First-principles data

At the r2SCAN level, hexagonal ZnNa2Ge in P6_3/mmc, no. 194 shows a magnetization M of 0.00 Bohr magnetons per atom.
At the PBEsol level, orthorhombic CoZr3C3 in Pmmm, no. 47 shows a magnetization M of 0.00 Bohr magnetons per atom.
According to r²SCAN+U, tetragonal Mn3O4F2 in P4_2/mnm, no. 136 has a magnetization M of 1.22 Bohr magnetons per atom.
According to r²SCAN+U, orthorhombic Ni3CuO4 in Cmmm, no. 65 (remark: the magnetic order is undecided) has a magnetization M of 0.00 Bohr magnetons per atom.
According to r2SCAN, monoclinic ZrMg3O5 in P2_1/c, no. 14 has a magnetization M of 0.00 Bohr magnetons per atom.
At the r2SCAN level, orthorhombic Al2ZnSe4 in Imma, no. 74 shows a magnetization M of 0.00 Bohr magnetons per atom.
According to HSE06+D3, GeSb2Se5 in P21/c has a magnetization M of 0.00 Bohr magnetons per atom.
According to r2SCAN, hexagonal Gd5Si3B in P6_3/mcm, no. 193 has a magnetization M of 2.52 Bohr magnetons per atom.
At the PBEsol level, cubic GaRh2Li in Fm-3m, no. 225 shows a magnetization M of 0.00 Bohr magnetons per atom.
At the r2SCAN level, trigonal Ba10P6O24S in P-3, no. 147 shows a magnetization M of 0.00 Bohr magnetons per atom.
According to r²SCAN+rVV10, monoclinic CuFeAsI in C2/m, no. 12 has a magnetization M of 0.00 Bohr magnetons per atom.
According to r²SCAN+rVV10, rhombohedral Sc2Se3 in R-3c, no. 167 has a magnetization M of 0.00 Bohr magnetons per atom.
According to r²SCAN+rVV10, trigonal PdVSb2 in P-3m1, no. 164 has a magnetization M of 0.00 Bohr magnetons per atom.
According to r2SCAN, orthorhombic CoCuCa2N2 in Pmmm, no. 47 has a magnetization M of 0.00 Bohr magnetons per atom.
At the r²SCAN+rVV10 level, orthorhombic InCr2As3 in Immm, no. 71 (remark: the magnetic order is undecided) shows a magnetization M of 1.03 Bohr magnetons per atom.
At the r2SCAN level, tetragonal Ti11BiN11 in I4/mmm, no. 139 shows a magnetization M of 0.00 Bohr magnetons per atom.
According to r²SCAN+U, ZnNiBO4 in Pnma (remark: the magnetic order is undecided) has a magnetization M of 0.14 Bohr magnetons per atom.
At the vdW-DF3-opt2 level, Rb2YSbS4 in R-3m shows a magnetization M of 0.00 Bohr magnetons per atom.
According to r²SCAN+U, orthorhombic V2TiO4 in Fmm2, no. 42 has a magnetization M of 0.00 Bohr magnetons per atom.
According to r²SCAN+U, monoclinic VRu2O4F2 in Pc, no. 7 has a magnetization M of 0.22 Bohr magnetons per atom.
At the r2SCAN level, CsBeVS3 in Cmcm shows a magnetization M of 0.00 Bohr magnetons per atom.
At the r2SCAN level, orthorhombic Ca2AsN3 in Cmc2_1, no. 36 shows a magnetization M of 0.00 Bohr magnetons per atom.
At the r2SCAN level, triclinic Pt2Ni13 in P-1, no. 2 shows a magnetization M of 0.70 Bohr magnetons per atom.
According to r2SCAN, orthorhombic MgSc4Si2 in Ibam, no. 72 (remark: the magnetic order is undecided) has a magnetization M of 0.00 Bohr magnetons per atom.
According to r²SCAN+U+rVV10, orthorhombic VAsO4F in P2_12_12_1, no. 19 has a magnetization M of 0.14 Bohr magnetons per atom.
At the r²SCAN+U level, tetragonal Co2MgO3 in P4/mmm, no. 123 shows a magnetization M of 0.00 Bohr magnetons per atom.
At the r2SCAN level, monoclinic FeBaTe3 in C2, no. 5 shows a magnetization M of 0.00 Bohr magnetons per atom.
At the r²SCAN+U level, InAl2TiO6 in Pbcn (remark: the magnetic order is undecided) shows a magnetization M of 0.10 Bohr magnetons per atom.
At the r2SCAN level, rhombohedral MoNaO2 in R-3m, no. 166 shows a magnetization M of 0.00 Bohr magnetons per atom.
According to r2SCAN, trigonal Cr2Si in P31m, no. 157 has a magnetization M of 0.00 Bohr magnetons per atom.
According to r2SCAN, Ca3Hf2Ge in Pmmn (remark: the magnetic order is undecided) has a magnetization M of 0.02 Bohr magnetons per atom.
At the r2SCAN level, rhombohedral Ni3Sc3Y2 in R3m, no. 160 shows a magnetization M of 0.00 Bohr magnetons per atom.